Crystal, Space group, Case, Method, Remark, Result
Rb2YScSe4, "P2/m, #10", "zirconium incorporated on the scandium sublattice, 1 out of 4", r²SCAN+D3(BJ)-ATM, -, total spin magnetic moment of the cell 1 Bohr magnetons; largest on-site spin moment 0.501 Bohr magnetons
Hf4SiGe3, "Pm-3m, #221", -, MS2, doubtful: it includes the strain energy of another functional's geometry, alloy formation enthalpy from the Fm-3m parent compounds HfSi and HfGe 0.157 meV atom⁻¹
Mg5HfAu6, "C2/m, #12", -, HISS, -, average DOS within approximately ±0.4 eV of the Fermi level 0.292 states/eV per atom
RbCl2F, P4/mmm, "neutral F vacancy, 32-atom cell, from the pure elements", LDA, doubtful: it includes the strain energy of another functional's geometry, defect formation enthalpy ΔH_f 3.12 eV
Cs3MnH5, "I4/mcm, #140", "rubidium incorporated on the cesium sublattice (8-fold site), 1 out of 12", HSE06, -, theoretical maximum gap around the Fermi energy 3.315 eV; theoretical energy of the lowest unoccupied state relative to the highest occupied state 3.315 eV; total spin magnetic moment of the cell 20 Bohr magnetons; largest on-site spin moment 3.848 Bohr magnetons
Ag3Cu, -, "thin (110)-oriented layer, thickness ≈ 8 Å, indexed as {100} in the underlying cubic cell, Au substituted for the outermost Ag", N12, -, electron work function 4.45 eV
Li2CoCrO4, "P2/m, #10", -, PBEsol, -, theoretical maximum gap around the Fermi energy 0.582 eV; theoretical energy of the lowest unoccupied state relative to the highest occupied state 0.582 eV
Zr2Pt2SSe7, "P3m1, #156", "phosphorus incorporated on the selenium sublattice (site 3 of 7), 1 out of 21", mTASK, -, average DOS within approximately ±0.4 eV of the Fermi level 0.119 states/eV per atom
Co4B6O13, "I-43m, #217", "neutral missing boron atom, cell size N_atoms = 46", HSE12, not the ground state, theoretical maximum gap around the Fermi energy 2.148 eV; theoretical energy of the lowest unoccupied state relative to the highest occupied state 0.505 eV; total spin magnetic moment of the cell 27 Bohr magnetons; largest on-site spin moment 2.846 Bohr magnetons
MnAl5 (10-10) surface, "P6322, #182", slab thickness = 12.4 Å, PBEsol, doubtful, specific surface energy 1.68 J/m²
Sr2AuIn7, "P4mm, #99", "neutral indium-on-strontium antisite (next to 4 Au and 12 In), 30-atom supercell, elemental reference states", HSE06, doubtful: it includes the strain energy of another functional's geometry, defect formation enthalpy ΔH_f 2.39 eV
Sr2MgZn (110) surface, "Fm-3m, #225", slab thickness = 11.2 Å, r2SCAN, -, electron work function 2.82 eV